First-principles data

r2SCAN run on Au2Sr3O4 [C2/m] finished: density = 7.43 g/cm³, energy above competing phases = 68 meV/atom, cohesive energy = 4.66 eV/atom
r2SCAN run on WIn2O3 [P-1] finished: density = 7.83 g/cm³, cohesive energy = 5.07 eV/atom
r2SCAN+rVV10 run on tellurium monoxide (TeO) [P21] finished: density = 5.72 g/cm³, energy above competing phases = 24 meV/atom; vs observed: TeO (amorphous): density = 5.68 g/cm³
r2SCAN run on Zr4HfC4 [P63/mmc] finished: density = 7.53 g/cm³, energy above competing phases = 130 meV/atom, cohesive energy = 7.46 eV/atom, states at Fermi level = 0.27 per eV per atom
r2SCAN+rVV10 run on UIn2O6 [P321] finished: density = 7.82 g/cm³, energy above competing phases = 42 meV/atom, cohesive energy = 5.61 eV/atom
r2SCAN run on MoTaLaKO6 [F-43m] finished: density = 7.05 g/cm³, energy above competing phases = 90 meV/atom, cohesive energy = 6.37 eV/atom
r2SCAN+U run on tungsten dioxide (WO2) [P42/mnm] finished: density = 10.23 g/cm³, states at Fermi level = 0.051 per eV per atom; vs observed: WO2 (δ, P21/c): density = 10.82 g/cm³ (theoretical (X-ray) density)
r2SCAN run on BeMn3Nb3Si2 [P-62m] finished: density = 6.62 g/cm³, energy above competing phases = 11 meV/atom, cohesive energy = 5.16 eV/atom, states at Fermi level = 0.28 per eV per atom